Computed values

formula	space group	system	theory	remark	specific surface energy [J m-2]
monoclinic Cd₃HgTe₅Zn	Cm	(010) slab, 6.8 Å slab	DFT (r2SCAN)	doubtful: it includes the strain energy of another functional's geometry	0.26
wurtzite BeTe	P63mc	(11-20) surface, 8.0 Å film	DFT-PBEsol	doubtful: it includes the strain energy of another functional's geometry	0.47
tetragonal MoTe₈Zr	P422	(100) slab, 12.9 Å slab	PET-OMAD-S (machine-learned potential)	-	0.17
α-NaO₃V	-	(001) slab, 11.1 Å slab	DFT-PBE	doubtful: it includes the strain energy of another functional's geometry	0.47